Calculated properties

[PBEsol+DMFT] rhombohedral ZnMn3O7 [R-3], zinc-site cadmium (Cd_Zn), 1 out of 4 (remark: not the ground state): largest lasting moment of a d shell in the paramagnet = 2.937 μB, largest instantaneous moment of a d shell = 3.139 μB
[DFT-r2SCAN] rhombohedral Ag4In(10-11) slab [R-3m], film 10.3 angstroms in thickness: mean distance to the nearest neighbour = 2.836 Å, distance between the film's outermost nuclei = 8.915 Å, shortest distance between two atoms = 2.817 Å
[DFT (LDA)] Ca3Mg2In2, (001) film, about 10 Å thick (on the ordered crystal's own axes), with Sr for the outermost Ca: work function = 1.10 eV
[ωB97X] monoclinic Pb3Zn2S5 [Cm], neutral sulfur-site vacancy (V_S) (site 1 of 5), 30-atom host supercell (remark: doubtful): calculated widest gap near the Fermi level = 2.942 eV, calculated gap between filled and empty levels = 2.942 eV